Computed values

## Si2H6* → SiH3SiH2* + H* on O-precovered, Si-terminated tetragonal MoSi2(112) (7.3 O/nm²), surface cell area 1.24 nm²
rev-vdW-DF2 results
remark: this method missed its lab check on clean surfaces' barriers; the surface itself rearranges; the layer rearranges into a lower form than its reference; counts from the reactant's rearranged layer; may include a further rebuilding of the surface; a lower path may have been missed
Ea of the reverse step, with the products adsorbed apart as the reference: 0.78 eV

## 4H-silicon carbide, C vacancy defect paired with a vanadium atom occupying a Si lattice site, 4H polytype, charge -2, spin 1/2, on the hexagonal site of C and the quasi-cubic site of Si, about Cs symmetry, nucleus: C with 3 Si at 1.84 to 1.86 Å and 1 V at 2.26 Å, 2.26 Å from the atom with the most spin
HSE06 hybrid DFT results
principal ¹³C hyperfine coupling constant of smallest magnitude: -17.1 MHz
¹³C hyperfine tensor eigenvalue with the second-largest absolute value: -18.9 MHz
largest-magnitude principal value of the ¹³C hyperfine tensor: -19.7 MHz
core contribution to A_iso(¹³C): 1.34 MHz

## alpha-Al2O3 in R-3c, Si on Al's site next to Zr on Al's site, charge -1, spin 1/2, about C1 symmetry, nucleus: O with 2 Al at 1.71 to 1.75 Å and 1 Zr at 2.11 Å, 2.11 Å from the atom with the most spin
r2SCAN on HSE06 geometries results
remark: this charge is never the stable one; in a test radical the isotropic part was over 25% off the all-electron value
isotropic part of the ¹⁷O hyperfine tensor: -12.1 MHz
electron–nuclear dipolar coupling constant T for ¹⁷O (A∥ = A_iso + 2T): -7.25 MHz

## gas-phase ligand exchange Ti(N(CH3)2)2Cl2 + Si2H6 → TiH(N(CH3)2)Cl2 + CH3N(CH3)SiH2SiH3
PW6B95-D3(BJ)//ωB97X-D3(BJ) results
remark: not checked against measurements; the saddle lies below the separated products
enthalpy of the singlet transition state relative to the separated reactants at 298 K: 39.0 kJ mol⁻¹

## rutile TiO2 in P42/mnm, Ni on Ti's site, charge 0, atom: Ti with 6 O at 1.93 to 2.00 Å, 3.5 Å from the defect
PBEsol ΔSCF on r2SCAN geometries results
remark: such values missed their lab check, which had only other elements; metastable, as the same atoms form a lower defect; the ground state's spin is unsure
Ti 2p core-electron binding energy shift (ΔCEBE) relative to the pristine lattice: -0.04 eV

## clean m-HfO2(001), F atom (bonded to N; one of 2 alike) of intact adsorbed NF3, adsorbate coverage of 0.95 per nm²
PBEsol ΔSCF on r2SCAN+rVV10 geometries results
remark: not checked against measurements; the surface is metastable, as it has a lower form; at best metastable, as a reacted form is lower; less sure, as electrons probably drifted into a level that the hole pulls down
F 1s core-electron binding energy shift (ΔCEBE) relative to F bound to N in an isolated NF3 molecule: -0.43 eV

## Si:Se (Fd-3m, [Se] = 7.7×10²⁰ cm⁻³, 1.56% of Si sites), neutral dopants in a periodic supercell, undoped r2SCAN lattice parameters, without SOC
LAK on r2SCAN geometries results
remark: not checked against measurements; its carriers are neither clearly free nor bound
energy shift of the top of the valence band on doping, with the cores of the host atoms lined up: -0.092 eV
VBM spectral weight: 97 %
atom-projected weight of Se at the valence band edge EV: 1.8 %

## wurtzite Al0.67Sc0.33N(0001) thin-film capacitor with its top and bottom Mo(110) electrodes shorted together, 8 cation planes thick, ordered alloy with zigzag chains of the rarer cation, bcc Mo strained to fit the film, abrupt single-domain model, with Sc in place of all the outermost cations at its top interface, polarized away from the top interface
RPBE on r2SCAN+rVV10 geometries results
remark: not checked against measurements; carriers spilled into the film in r2SCAN+rVV10, so barriers and fields reflect a pinned band edge, not the interface
top-interface CBO shift from the stoichiometric-interface value: -1.32 eV